Relaxed structures from a DFT study of an ordered monolayer of the phosphonic acid C11H26NO3P (R-PO(OH)2 → RPO3H* + H*, R = 11-aminoundecyl, H* on a surface anion) on bare monoclinic WO3(001)

They can include metastable forms, forms that only their symmetry keeps from distorting, and reference structures, such as a clean host or a free molecule. Many lattices were held, and may come from another functional. Learned potentials proposed many of the starting structures, and made any amorphous part.

A slab (22 C, 52 H, 2 N, 54 O, 2 P and 16 W atoms), relaxed in rev-vdW-DF2 with the first 32 atoms held:
148
Lattice="5.1873 5.2081 0 -5.2289 5.2081 0 0 0 54" pbc="T T F"
O -1.098 1.441 1.007
O -0.805 6.32 1
O -2.29 4.812 2.746
O 2.88 4.854 2.699
W -1.08 6.256 2.661
W 4.048 6.331 2.661
O -4.856 5.127 2.781
O -2.564 7.489 2.782
O 0.109 2.528 3.24
O 0.368 5.108 3.168
O 2.628 7.508 3.171
O 0.051 7.768 3.194
W 1.564 3.659 3.407
W -3.744 3.763 3.408
O 4.067 5.947 4.964
O -1.424 6.228 4.975
O 1.916 3.687 5.095
O -3.694 4.072 5.104
W -1.072 1.102 6.664
O 0.459 2.131 6.727
O -2.209 2.538 6.728
O 0.05 4.708 6.725
W -1.014 6.202 6.665
O 0.395 7.387 6.666
O 2.626 5.152 7.223
O -2.19 7.699 7.233
O -0.018 9.959 7.222
W 1.601 3.622 7.293
W -3.709 3.694 7.293
O -2.533 5.107 7.284
O -0.984 1.367 8.868
O -0.675 6.237 8.857
O 1.204 3.583 9.012
O 1.48 8.491 9.006
O -2.04 4.609 10.645
O 3.136 4.635 10.568
W -1.019 6.18 10.602
W 4.163 6.192 10.603
O -2.573 7.24 10.642
O -4.651 5.157 10.753
O 2.616 7.222 11.006
O 0.562 5.158 11.103
O -0.003 7.764 11.114
O 0.056 2.518 11.182
W 1.584 3.577 11.153
W 1.561 8.793 11.153
O 4.072 5.955 12.788
O -1.288 6.126 12.793
O 1.983 3.55 12.878
O -3.445 3.775 12.9
O 0.078 4.483 14.546
W -0.911 6.063 14.532
W 4.28 6.066 14.55
O 0.614 7.129 14.538
O 0.642 1.902 14.557
O 0.028 9.683 14.749
O -1.981 2.453 14.865
W 1.698 3.486 15.031
O -2.529 5.074 15.031
O 2.653 5.082 14.991
O -1.989 7.651 15.019
W -3.528 3.513 15.052
O -0.694 0.822 16.717
O -0.641 5.947 16.694
O 1.348 3.397 16.776
O 1.407 8.546 16.809
H 2.028 2.191 17.512
H 0.088 3.137 17.617
H 2.017 7.417 17.612
H 0.066 8.323 17.559
P -1.192 1.381 18.04
O -2.785 6.628 18.027
P -1.216 6.565 17.961
O -0.743 8.062 18.116
O -0.667 2.854 18.239
O 2.434 6.673 18.175
H 0.059 4.965 19.181
H 0.046 10.122 19.16
H -2.442 4.273 19.277
H 2.781 4.256 19.308
C -0.769 5.64 19.447
C 4.472 5.599 19.474
C 3.287 4.843 20.092
C -1.951 4.873 20.06
H -0.274 1.094 20.204
H -0.366 6.378 20.164
H -2.707 5.596 20.414
H 2.545 5.572 20.459
H 2.015 2.58 20.912
H -0.761 3.259 20.873
H 1.989 7.811 20.885
H -0.769 8.413 20.89
C 3.682 3.912 21.235
C -1.55 3.955 21.212
C -2.757 3.17 21.729
C 2.465 3.144 21.754
H -1.107 4.547 22.037
H -3.54 3.882 22.056
H 1.692 3.868 22.076
H 4.139 4.493 22.06
H 1.044 6.126 22.526
H -4.17 6.113 22.55
H -1.702 6.658 22.592
H 3.508 6.686 22.555
C -2.466 7.395 22.905
C 2.741 7.419 22.876
C -3.715 6.665 23.398
C 1.498 6.68 23.373
H 0.756 2.202 23.709
H -1.993 2.773 23.716
H 0.737 7.423 23.685
H -2.015 7.958 23.745
H 0.041 4.455 24.15
H -2.712 4.938 24.237
H 2.508 4.956 24.21
H 0.007 9.651 24.175
C 1.762 5.712 24.526
C -3.457 5.695 24.551
C -4.73 4.994 25.025
C 0.49 5.008 25
H -0.252 0.542 25.324
H -0.263 5.764 25.296
H -2.995 6.234 25.402
H 2.222 6.252 25.376
H -1.01 2.792 25.752
H -1.046 7.989 25.777
H 1.459 3.276 25.869
H 1.426 8.467 25.889
C 0.713 4.04 26.162
C 0.682 9.231 26.185
C -0.579 3.353 26.602
C -0.61 8.544 26.628
H -1.325 4.123 26.88
H 3.876 4.107 26.913
H -4.057 4.573 27.036
H 1.159 4.592 27.013
H 0.366 1.626 27.493
H 0.336 6.811 27.504
C -0.387 2.387 27.765
C -0.414 7.572 27.785
N -1.645 1.686 28.068
N -1.672 6.873 28.091
H -2.403 7.548 28.331
H 2.806 7.569 28.296
H 0.025 2.95 28.635
H 0.006 8.128 28.655
H -1.56 6.256 28.899
H 3.649 6.284 28.882

A slab (22 C, 52 H, 2 N, 54 O, 2 P and 16 W atoms), relaxed in rev-vdW-DF2 with the first 32 atoms held:
148
Lattice="5.1873 5.2081 0 -5.2289 5.2081 0 0 0 54" pbc="T T F"
O -1.098 1.441 1.007
O -0.805 6.32 1
O -2.29 4.812 2.746
O 2.88 4.854 2.699
W -1.08 6.256 2.661
W 4.048 6.331 2.661
O -4.856 5.127 2.781
O -2.564 7.489 2.782
O 0.109 2.528 3.24
O 0.368 5.108 3.168
O 2.628 7.508 3.171
O 0.051 7.768 3.194
W 1.564 3.659 3.407
W -3.744 3.763 3.408
O 4.067 5.947 4.964
O -1.424 6.228 4.975
O 1.916 3.687 5.095
O -3.694 4.072 5.104
W -1.072 1.102 6.664
O 0.459 2.131 6.727
O -2.209 2.538 6.728
O 0.05 4.708 6.725
W -1.014 6.202 6.665
O 0.395 7.387 6.666
O 2.626 5.152 7.223
O -2.19 7.699 7.233
O -0.018 9.959 7.222
W 1.601 3.622 7.293
W -3.709 3.694 7.293
O -2.533 5.107 7.284
O -0.984 1.367 8.868
O -0.675 6.237 8.857
O 1.195 3.575 9.01
O 1.51 8.438 8.998
O 3.129 4.645 10.526
O -2.031 4.593 10.619
O -4.617 5.115 10.611
W 4.241 6.136 10.589
W -1.034 6.173 10.595
O -2.557 7.249 10.645
O 0.554 5.152 11.099
O 2.682 7.219 11.132
O 0.024 7.738 11.127
W 1.603 8.733 11.146
O 0.094 2.479 11.212
W 1.585 3.596 11.153
O 4.26 5.726 12.746
O -1.308 6.066 12.784
O 2.027 3.627 12.861
O -3.53 3.916 12.878
O 0.723 1.93 14.45
O 0.639 7.157 14.418
W -0.825 0.921 14.475
O -1.925 2.45 14.453
W -0.921 6.142 14.515
O 0.131 4.536 14.615
O -1.944 7.674 14.931
W -3.477 3.481 14.988
W 1.697 3.563 15.044
O 2.763 5.107 15.046
O 0.102 9.712 15.035
O -2.438 5.023 15.103
O -0.667 1.319 16.62
O -0.565 6.194 16.684
O 1.764 8.204 16.702
H -0.789 9.164 16.654
O 1.46 3.334 16.761
H -2.38 3.883 17.51
H 2.124 6.797 17.545
O 4.109 4.173 17.565
H -2.936 7.417 17.579
P 4.022 5.739 17.815
P -1.307 5.833 17.96
O -1.694 4.318 18.112
O 2.529 6.104 18.159
O -2.641 6.643 18.161
H 0.457 2.759 19.025
H 0.645 7.934 18.998
H -4.495 5.429 19.125
C -0.225 0.726 19.323
H 0.578 5.376 19.261
C -0.299 6.022 19.43
C 0.036 2.146 19.837
C 0.144 7.428 19.839
H -0.911 2.63 20.133
H 4.428 5.324 20.078
H -0.743 8.041 20.086
H -0.892 5.556 20.239
H 2.024 3.955 20.619
H -3.031 3.982 20.667
H -3.356 6.666 20.728
H 1.936 6.686 20.775
C 1.011 2.088 21.017
C 1.089 7.346 21.04
C 1.541 3.445 21.478
C 1.636 8.693 21.51
H 0.704 4.097 21.792
H 0.799 9.361 21.794
H 0.529 1.572 21.871
H 0.568 6.849 21.883
H 3.611 5.166 22.292
H -1.851 7.86 22.3
H -1.755 2.672 22.403
H -1.512 5.191 22.378
C 2.546 3.308 22.623
C -2.592 3.339 22.692
C 3.116 4.632 23.128
C -2.026 4.662 23.206
H 2.062 2.778 23.468
H -2.857 5.327 23.514
H 2.289 5.292 23.455
H 2.074 8.029 23.522
H -0.29 9.004 23.945
H -0.005 1.101 23.982
H -0.223 3.82 24.057
H 0.015 6.341 24.07
C 4.11 4.452 24.275
C -1.052 4.484 24.371
C -0.506 0.557 24.808
C -0.479 5.798 24.9
H 3.613 3.908 25.104
H 3.851 6.42 25.136
H -1.566 3.949 25.195
H -1.308 6.452 25.235
H -3.911 4.933 25.624
H 1.532 2.24 25.684
H 1.35 4.964 25.694
H 1.549 7.488 25.743
C -4.748 5.575 25.96
C 0.519 5.608 26.042
C 1.027 1.687 26.502
C 1.082 6.924 26.576
H 0.193 2.331 26.838
H -0.051 10.226 26.781
H 0.04 5.051 26.87
H 0.263 7.563 26.955
H -2.388 6.066 27.336
H 2.92 6.066 27.316
H -2.089 3.32 27.424
H 2.953 3.33 27.457
C -3.229 6.718 27.662
C 2.111 6.734 27.686
N -2.591 2.826 28.168
N 2.43 2.819 28.174
H -3.733 6.18 28.484
H 1.642 6.208 28.535
H -1.928 2.706 28.937
H -2.171 7.918 28.973

A slab (22 C, 52 H, 2 N, 54 O, 2 P and 16 W atoms), relaxed in rev-vdW-DF2 with the first 32 atoms held:
148
Lattice="5.1873 5.2081 0 -5.2289 5.2081 0 0 0 54" pbc="T T F"
O -1.098 1.441 1.007
O -0.805 6.32 1
O -2.29 4.812 2.746
O 2.88 4.854 2.699
W -1.08 6.256 2.661
W 4.048 6.331 2.661
O -4.856 5.127 2.781
O -2.564 7.489 2.782
O 0.109 2.528 3.24
O 0.368 5.108 3.168
O 2.628 7.508 3.171
O 0.051 7.768 3.194
W 1.564 3.659 3.407
W -3.744 3.763 3.408
O 4.067 5.947 4.964
O -1.424 6.228 4.975
O 1.916 3.687 5.095
O -3.694 4.072 5.104
W -1.072 1.102 6.664
O 0.459 2.131 6.727
O -2.209 2.538 6.728
O 0.05 4.708 6.725
W -1.014 6.202 6.665
O 0.395 7.387 6.666
O 2.626 5.152 7.223
O -2.19 7.699 7.233
O -0.018 9.959 7.222
W 1.601 3.622 7.293
W -3.709 3.694 7.293
O -2.533 5.107 7.284
O -0.984 1.367 8.868
O -0.675 6.237 8.857
O 1.208 3.579 9.013
O 1.491 8.462 9.002
O -2.034 4.597 10.625
O 3.139 4.641 10.562
W -1.022 6.164 10.599
W 4.209 6.168 10.596
O -4.633 5.135 10.677
O -2.559 7.241 10.656
O 0.564 5.154 11.1
O 2.651 7.221 11.069
O 0.01 7.746 11.132
W 1.578 8.757 11.148
O 0.077 2.502 11.19
W 1.595 3.584 11.161
O 4.172 5.871 12.776
O -1.29 6.065 12.8
O 1.997 3.578 12.881
O -3.481 3.858 12.887
W -0.891 0.898 14.531
W -0.911 6.07 14.535
O 0.625 7.133 14.484
O 0.678 1.913 14.576
O 0.115 4.493 14.605
O -1.962 2.459 14.682
O 0.061 9.708 14.861
O 2.705 5.079 15.012
O -1.97 7.634 14.984
W 1.652 8.702 15.023
W 1.71 3.492 15.071
O -2.477 5.036 15.096
O -0.72 1.081 16.718
O -0.562 6.08 16.72
O 1.463 3.438 16.828
O 1.502 8.437 16.782
H -0.015 8.797 17.283
H -2.496 3.824 17.585
H -2.858 7.343 17.598
O -0.939 9.065 17.594
H 1.981 4.767 17.672
P 4.051 5.396 17.871
P -1.32 5.715 17.982
O -1.73 4.208 18.134
O -2.669 6.528 18.145
O 2.512 5.443 18.21
H 0.42 2.574 19.015
H 0.881 7.599 19.004
H -4.496 5.272 19.219
C -0.246 0.549 19.386
H 0.44 5.125 19.415
C -0.35 5.889 19.487
C 0.004 1.987 19.849
C 0.255 7.246 19.839
H -0.552 7.986 19.983
H -0.944 2.477 20.135
H 4.429 5.167 20.169
H -1.035 5.552 20.288
H 1.992 3.824 20.641
H -2.955 3.754 20.712
H -3.384 6.53 20.744
H 1.943 6.443 20.913
C 0.982 1.952 21.031
C 1.114 7.15 21.101
C 1.512 3.306 21.496
C 1.684 8.494 21.555
H 0.676 3.955 21.822
H 0.855 9.185 21.803
H 0.502 1.434 21.886
H 0.518 6.711 21.927
H 3.576 5.027 22.334
H -1.869 7.723 22.296
H -1.502 5.01 22.437
H -1.73 2.485 22.5
C 2.523 3.157 22.636
C -2.573 3.156 22.761
C 3.083 4.479 23.161
C -2.019 4.487 23.266
H 2.048 2.608 23.473
H 2.249 5.127 23.495
H -2.857 5.149 23.562
H 2.075 7.858 23.586
H -0.058 0.958 24.031
H -0.315 8.86 23.975
H -0.212 3.673 24.135
H -0.011 6.199 24.131
C 4.077 4.296 24.31
C -1.052 4.329 24.439
C 4.631 5.613 24.852
C -0.5 5.654 24.963
H 3.583 3.74 25.132
H 3.791 6.256 25.179
H -1.564 3.792 25.264
H -1.34 6.298 25.29
H 1.423 2.131 25.732
H -3.95 4.81 25.671
H 1.348 4.869 25.765
H 1.461 7.404 25.812
C -4.8 5.435 26.008
C 0.497 5.489 26.11
C 0.949 1.556 26.555
C 1.017 6.822 26.646
H -0.095 10.074 26.826
H 0.105 2.174 26.913
H 0.03 4.918 26.936
H 0.177 7.43 27.029
H -2.425 5.983 27.34
H 2.895 6.044 27.376
H 2.844 3.247 27.477
H -2.245 3.308 27.497
C -3.277 6.606 27.693
C 2.055 6.67 27.753
N 2.356 2.714 28.204
N -2.71 2.781 28.243
H -3.744 6.046 28.521
H 1.612 6.116 28.598
H -2.03 2.689 29.002
H -2.219 7.828 28.985

A slab (11 C, 26 H, 1 N, 51 O, 1 P and 16 W atoms), relaxed in rev-vdW-DF2 with the first 32 atoms held:
106
Lattice="5.1873 5.2081 0 -5.2289 5.2081 0 0 0 54" pbc="T T F"
O -1.098 1.441 1.007
O -0.805 6.32 1
O -2.29 4.812 2.746
O 2.88 4.854 2.699
W -1.08 6.256 2.661
W 4.048 6.331 2.661
O -4.856 5.127 2.781
O -2.564 7.489 2.782
O 0.109 2.528 3.24
O 0.368 5.108 3.168
O 2.628 7.508 3.171
O 0.051 7.768 3.194
W 1.564 3.659 3.407
W -3.744 3.763 3.408
O 4.067 5.947 4.964
O -1.424 6.228 4.975
O 1.916 3.687 5.095
O -3.694 4.072 5.104
W -1.072 1.102 6.664
O 0.459 2.131 6.727
O -2.209 2.538 6.728
O 0.05 4.708 6.725
W -1.014 6.202 6.665
O 0.395 7.387 6.666
O 2.626 5.152 7.223
O -2.19 7.699 7.233
O -0.018 9.959 7.222
W 1.601 3.622 7.293
W -3.709 3.694 7.293
O -2.533 5.107 7.284
O -0.984 1.367 8.868
O -0.675 6.237 8.857
O 1.211 3.564 9.015
O 1.516 8.453 9
O 3.132 4.64 10.549
O -2.022 4.602 10.642
O -4.62 5.12 10.631
W 4.228 6.14 10.578
W -1.001 6.173 10.603
O -2.542 7.245 10.684
O 0.571 5.144 11.092
O 2.69 7.223 11.133
O 0.038 7.74 11.131
O 0.093 2.471 11.219
W 1.594 3.571 11.179
W 1.613 8.754 11.174
O 4.242 5.705 12.733
O -1.251 6.066 12.8
O 1.982 3.602 12.903
O -3.518 3.906 12.905
W 4.297 6.068 14.444
W -0.889 6.123 14.54
O 0.617 7.23 14.463
O -1.947 2.398 14.619
O 0.179 4.555 14.646
O 0.63 1.924 14.66
O -1.993 7.648 14.945
W -3.495 3.514 15.118
W 1.711 3.511 15.136
O -2.407 5.023 15.102
O 2.79 5.089 15.132
O 0.11 9.805 15.114
O -0.576 6.23 16.635
O 1.714 8.299 16.809
O 1.437 3.389 16.86
H -3.48 5.751 17.78
H 0.372 3.976 17.916
H 1.21 7.372 18.016
P -0.47 5.981 18.124
O -0.323 4.456 18.474
H 4.482 5.18 18.703
O 0.789 6.745 18.691
C -3.169 5.692 18.838
H -2.059 7.583 18.778
H -2.948 4.63 19.043
C -1.898 6.525 19.052
H 0.63 1.989 19.471
C 0.927 0.961 19.748
C 4.886 5.256 19.734
H 2.208 4.51 19.871
H -0.032 9.436 20.011
H -1.595 6.508 20.116
H 3.389 6.707 20.314
C 3.788 5.743 20.684
H -3.923 6.235 20.787
H -0.012 4.047 20.894
C 2.632 4.757 20.863
H 3.019 3.806 21.282
H 1.163 6.259 21.341
H -2.393 3.932 21.534
H 4.237 5.959 21.673
C 1.518 5.299 21.761
C 0.329 4.346 21.902
H 0.43 8.93 22.24
H -1.078 5.951 22.255
H 0.654 3.412 22.402
C -2.11 4.077 22.597
C -0.854 4.947 22.666
H 1.926 5.543 22.76
H -1.9 3.067 22.994
H -3.475 5.704 22.994
N 0.714 8.998 23.221
C -3.299 4.663 23.35
H -0.572 5.12 23.721
H -0.085 9.376 23.734
H -3.052 4.74 24.424

A slab (11 C, 26 H, 1 N, 51 O, 1 P and 16 W atoms), relaxed in rev-vdW-DF2 with the first 32 atoms held:
106
Lattice="5.1873 5.2081 0 -5.2289 5.2081 0 0 0 54" pbc="T T F"
O -1.098 1.441 1.007
O -0.805 6.32 1
O -2.29 4.812 2.746
O 2.88 4.854 2.699
W -1.08 6.256 2.661
W 4.048 6.331 2.661
O -4.856 5.127 2.781
O -2.564 7.489 2.782
O 0.109 2.528 3.24
O 0.368 5.108 3.168
O 2.628 7.508 3.171
O 0.051 7.768 3.194
W 1.564 3.659 3.407
W -3.744 3.763 3.408
O 4.067 5.947 4.964
O -1.424 6.228 4.975
O 1.916 3.687 5.095
O -3.694 4.072 5.104
W -1.072 1.102 6.664
O 0.459 2.131 6.727
O -2.209 2.538 6.728
O 0.05 4.708 6.725
W -1.014 6.202 6.665
O 0.395 7.387 6.666
O 2.626 5.152 7.223
O -2.19 7.699 7.233
O -0.018 9.959 7.222
W 1.601 3.622 7.293
W -3.709 3.694 7.293
O -2.533 5.107 7.284
O -0.984 1.367 8.868
O -0.675 6.237 8.857
O 1.209 3.565 9.015
O 1.515 8.451 9
O 3.13 4.639 10.548
O -2.023 4.6 10.641
O -4.621 5.118 10.631
W 4.228 6.138 10.577
W -1.004 6.173 10.602
O -2.544 7.245 10.678
O 0.568 5.142 11.094
O 2.69 7.221 11.131
O 0.037 7.738 11.129
O 0.091 2.47 11.217
W 1.591 3.571 11.179
W 1.613 8.751 11.173
O 4.243 5.699 12.732
O -1.255 6.062 12.8
O 1.983 3.599 12.902
O -3.517 3.904 12.904
W 4.296 6.065 14.442
W -0.886 6.114 14.538
O 0.616 7.224 14.453
O -1.947 2.393 14.611
O 0.182 4.549 14.638
O 0.63 1.918 14.661
O -1.99 7.641 14.951
W -3.498 3.509 15.112
W 1.714 3.504 15.137
O -2.406 5.016 15.105
O 2.79 5.084 15.132
O 0.11 9.8 15.112
O -0.568 6.223 16.63
O 1.715 8.288 16.801
O 1.435 3.387 16.861
H -3.474 5.748 17.755
H 0.373 3.974 17.916
H 1.209 7.368 18.013
P -0.47 5.979 18.12
O -0.323 4.454 18.473
H 4.474 5.167 18.672
O 0.786 6.745 18.691
C -3.171 5.687 18.816
H -2.063 7.579 18.764
H -2.949 4.625 19.02
C -1.902 6.521 19.04
H 0.617 1.977 19.438
C 0.918 0.951 19.719
C 4.881 5.241 19.702
H 2.209 4.478 19.846
H -0.032 9.421 19.974
H -1.609 6.505 20.106
H 3.38 6.682 20.293
C 3.784 5.718 20.657
C 2.633 4.727 20.837
H -3.939 6.229 20.759
H 0.001 3.995 20.869
H 3.025 3.777 21.255
H 1.155 6.219 21.315
H -2.381 3.87 21.484
H 4.236 5.932 21.646
C 1.516 5.262 21.736
C 0.334 4.3 21.877
H -1.086 5.897 22.218
H 0.438 8.837 22.18
H 0.664 3.372 22.383
C -2.108 4.016 22.55
C -0.859 4.894 22.631
H 1.922 5.511 22.735
H -1.894 3.007 22.947
H -3.493 5.629 22.933
N 0.716 8.913 23.163
C -3.308 4.591 23.295
H -0.587 5.069 23.689
H -0.091 9.287 23.668
H -3.067 4.674 24.369

A slab (11 C, 26 H, 1 N, 51 O, 1 P and 16 W atoms), relaxed in rev-vdW-DF2 with the first 32 atoms held:
106
Lattice="5.1873 5.2081 0 -5.2289 5.2081 0 0 0 54" pbc="T T F"
O -1.098 1.441 1.007
O -0.805 6.32 1
O -2.29 4.812 2.746
O 2.88 4.854 2.699
W -1.08 6.256 2.661
W 4.048 6.331 2.661
O -4.856 5.127 2.781
O -2.564 7.489 2.782
O 0.109 2.528 3.24
O 0.368 5.108 3.168
O 2.628 7.508 3.171
O 0.051 7.768 3.194
W 1.564 3.659 3.407
W -3.744 3.763 3.408
O 4.067 5.947 4.964
O -1.424 6.228 4.975
O 1.916 3.687 5.095
O -3.694 4.072 5.104
W -1.072 1.102 6.664
O 0.459 2.131 6.727
O -2.209 2.538 6.728
O 0.05 4.708 6.725
W -1.014 6.202 6.665
O 0.395 7.387 6.666
O 2.626 5.152 7.223
O -2.19 7.699 7.233
O -0.018 9.959 7.222
W 1.601 3.622 7.293
W -3.709 3.694 7.293
O -2.533 5.107 7.284
O -0.984 1.367 8.868
O -0.675 6.237 8.857
O 1.198 3.572 9.013
O 1.516 8.468 9.003
O 3.122 4.639 10.536
W 4.21 6.141 10.578
W -1.008 6.194 10.603
O -2.556 7.246 10.646
O -2.026 4.611 10.677
O -4.632 5.125 10.664
O 0.561 5.143 11.117
O 2.677 7.224 11.112
O 0.03 7.748 11.108
O 0.082 2.473 11.222
W 1.58 3.571 11.173
W 1.612 8.765 11.184
O 4.17 5.726 12.736
O -1.267 6.146 12.803
O 2.019 3.564 12.888
O -3.535 3.858 12.923
W 4.269 6.058 14.45
O 0.165 4.536 14.516
W -0.894 6.083 14.541
O 0.612 1.909 14.588
O 0.604 7.219 14.566
O -1.967 2.388 14.744
O -2.004 7.616 15.043
W 1.699 3.479 15.101
O -2.437 5.018 15.059
O 2.753 5.065 15.114
O 0.075 9.806 15.103
W 1.665 8.715 15.166
O -0.526 6.02 16.64
O 1.298 3.406 16.798
O 1.688 8.49 16.899
H -2.892 4.63 17.781
H -1.256 8.631 17.783
H 0.39 3.988 17.937
P -0.977 5.706 18.054
O -2.53 5.468 18.198
O -0.248 4.421 18.6
H 3.365 5.913 18.639
C -1.384 8.353 18.845
H 2.766 2.96 18.992
H 0.483 7.234 19.026
C -0.603 7.067 19.143
H 0.118 9.778 19.484
C 3.412 5.531 19.679
C -0.921 9.5 19.744
H -2.501 3.011 19.76
H 2.373 5.238 19.935
H -0.776 6.725 20.179
H -0.327 1.823 20.257
C -1.299 1.434 20.618
H -2.923 5.277 20.734
C -2.282 2.595 20.762
H -0.885 9.146 20.792
H 1.941 7.422 21.158
H -0.784 4.054 21.293
H 2.144 2.421 21.413
H 4.087 6.209 21.618
C -1.766 3.713 21.67
C -2.715 4.91 21.756
H 1.929 4.785 22.114
H -3.693 4.584 22.162
H -1.133 6.286 22.299
C -3.023 7.334 22.481
C -2.176 6.066 22.602
H -1.573 3.313 22.683
H 1.167 1.926 22.799
H -1.412 8.672 23.013
N 1.906 4.49 23.094
C 2.749 3.303 23.286
H 2.251 5.279 23.647
H -2.112 5.756 23.662
H 2.737 3.049 24.36
